Task: estimate the PET-OMat-S (machine-learned potential) result for InCaP (P3m1).
Answer: lowest optical phonon at the zone centre (negative if imaginary) 127.3 cm⁻¹, mean lattice thermal conductivity at 300 K 4.001 W/(m K), lattice thermal conductivity across the c axis at 300 K 4.385 W/(m K), lattice thermal conductivity along the c axis at 300 K 3.235 W/(m K) and mean lattice thermal conductivity at 300 K with a single isotope of each element 4.026 W/(m K)

Task: estimate the rVV10 result for H2InIBr4 (P1).
Answer: bulk modulus 9 GPa

Task: estimate the PBEsol result for Au5Cu (P-62m).
Answer: resistivity from phonons at 300 K (in the basal plane) 3.631 μΩ cm, resistivity from phonons at 300 K (along c) 3.874 μΩ cm, electron-phonon coupling constant λ 0.221 and electrons' mean free path at 300 K 24.38 nm

Q: What does HSE06 give for NbSrO3 (P4/mbm)?
A: The computed band gap is 0.00 eV.

Q: What does r2SCAN+rVV10 give for ordered Hg0.2Zn0.8S0.8Te0.2 (R3m)?
A: The computed smallest direct gap is 0.326 eV.

Q: What does PBEsol give for ordered In0.5Al0.5N (P3m1)?
A: The elastic constant C13 is 96.88 GPa, the elastic constant C33 is 332.4 GPa, the elastic constant C44 is 62.22 GPa, the Poisson's ratio (Hill average) is 0.298, the Vickers hardness (empirical estimate) is 11.42 GPa and the longitudinal speed of sound in a polycrystal is 6.931 km/s.

Task: estimate the WC result for Heusler InCu2Sc (Fm-3m).
Answer: density of states within about 0.2 eV of the Fermi level 0.373 states/eV per atom and mean Fermi velocity 6.063 10⁵ m/s

Task: estimate the PBEsol result for Al4Ga2PdY (P4/mmm).
Answer: formation energy -0.56 eV per atom